Fe2Ni3 (Fdd2) / DFT-r2SCAN / average QTAIM charge of Fe: 0.41 e / average QTAIM charge of Ni: -0.27 e
Hf2Zr2N3 (C2/m) / DFT-r2SCAN / average QTAIM charge of Hf: 1.31 e / average QTAIM charge of Zr: 1.68 e / average QTAIM charge of N: -2.00 e
RbFeCrS3 (P2_1/m) / DFT-r2SCAN / average QTAIM charge of Rb: 0.83 e / average QTAIM charge of Fe: 0.90 e / average QTAIM charge of Cr: 1.39 e / average QTAIM charge of S: -1.04 e
Mg3Ni2Zn (Fd-3m) / DFT-r2SCAN / average QTAIM charge of Mg: 1.42 e / average QTAIM charge of Ni: -1.92 e / average QTAIM charge of Zn: -0.42 e
Y3NS2 (Immm) / DFT-r2SCAN / average QTAIM charge of Y: 1.77 e / average QTAIM charge of N: -2.06 e / average QTAIM charge of S: -1.62 e
NiAg3Al6 (Pnnm) / DFT-r2SCAN / average QTAIM charge of Ni: -2.88 e / average QTAIM charge of Ag: -1.15 e / average QTAIM charge of Al: 1.05 e
NaCuTeSe3 (P21/m) / r2SCAN+rVV10 / average QTAIM charge of Na: 0.86 e / average QTAIM charge of Cu: 0.32 e / average QTAIM charge of Te: 0.92 e / average QTAIM charge of Se: -0.70 e
C10H11NO2S (P-1) / r2SCAN+rVV10 / average QTAIM charge of C: 0.28 e / average QTAIM charge of H: 0.06 e / average QTAIM charge of O: -1.20 e / average QTAIM charge of N: -1.29 e / average QTAIM charge of S: 0.15 e
nickel monoaluminide (P2_13) / DFT-r2SCAN / average QTAIM charge of Ni: -1.90 e / average QTAIM charge of Al: 1.90 e
C18H15NO3 (P-1) / r2SCAN+rVV10 / average QTAIM charge of C: 0.23 e / average QTAIM charge of H: 0.05 e / average QTAIM charge of O: -1.20 e / average QTAIM charge of N: -1.29 e
Ra2Cu2AmNbO8 (P4/mmm) / r2SCAN+U / average QTAIM charge of Ra: 1.63 e / average QTAIM charge of Cu: 1.04 e / average QTAIM charge of Am: 2.13 e / average QTAIM charge of Nb: 2.85 e / average QTAIM charge of O: -1.29 e
La6CTe5 (C2/m) / r2SCAN+rVV10 / average QTAIM charge of La: 1.51 e / average QTAIM charge of C: -2.19 e / average QTAIM charge of Te: -1.37 e